DFT results

| crystal | symmetry | case | theory | remark | result |
|---|---|---|---|---|---|
| 4H-silicon carbide | - | complex formed by a C interstitial and O at an interstitial site, total magnetic moment 0 μB for q = 0 and 1 μB for q = -1, metastable configuration at q = 0 | HISS | such values missed their lab check | emission width at 0 K (electron capture at charge 0) 0.51 eV; emission width at 0 K (hole capture at charge -1) 0.49 eV |
| rutile tin dioxide | - | substitutional Hg impurity at the Sn site, net magnetization 2 μB (q = 0), 1 μB (q = -1) | DD-r2SCAN | such values missed their lab check | emission width at 0 K (electron capture at charge 0) 0.47 eV; emission width at 0 K (hole capture at charge -1) 0.48 eV |
| wurtzite gallium nitride | P6_3mc, no. 186 | complex formed by a substitutional Si impurity at the Ga site and a Ga monovacancy, net magnetization 1 μB (q = -1), 0 μB (q = -2) | DFT (r2SCAN) | such values missed their lab check | emission width at 0 K (hole capture at charge -2) 0.30 eV |
| alpha-alumina | R-3c, no. 167 | substitutional Si impurity at the Al site, total magnetic moment 1 μB for q = 0 and 0 μB for q = -1, metastable configuration at q = -1 | hybrid DFT (HSE06) | one charge is never the lowest (negative U); such values missed their lab check | emission width at 0 K (hole capture at charge -1) 0.86 eV |
| baddeleyite-type hafnium oxide | - | complex formed by a substitutional Nb impurity at the Hf site and a substitutional Si impurity at the Hf site, net magnetization 1 μB (q = -2), 2 μB (q = -3) | HISS | may be a broken-symmetry spin state; the pair isn't bound at some charges; the host also self-traps holes; such values missed their lab check | emission width at 0 K (hole capture at charge -3) 0.63 eV |
| beta-Ga2O3 | C2/m | P on O's site, on the O site with 3 Ga neighbours at a mean 1.91 Å, net spin 0 μB at charge +1 and 1 μB at charge 0, in a metastable form at charge +1 | DD-r2SCAN | a lower electronic state was found; one charge is never the lowest (negative U); one vibration describes it poorly; the host also self-traps holes; such values missed their lab check | emission width at 0 K (hole capture at charge 0) 0.39 eV |
| wurtzite aluminum nitride | - | substitutional Ag impurity at the Al site, net magnetization 2 μB (q = 0), 1 μB (q = -1) | DFT (r2SCAN) | such values missed their lab check | emission width at 0 K (electron capture at charge 0) 0.45 eV; emission width at 0 K (hole capture at charge -1) 0.43 eV |
| c-silicon | - | complex formed by Ga at a substitutional site and Te at a substitutional site, net magnetization 0 μB (q = +1), 1 μB (q = 0) | DD-r2SCAN | depends on the cell's size; such values missed their lab check | emission width at 0 K (electron capture at charge +1) 0.05 eV; emission width at 0 K (hole capture at charge 0) 0.06 eV |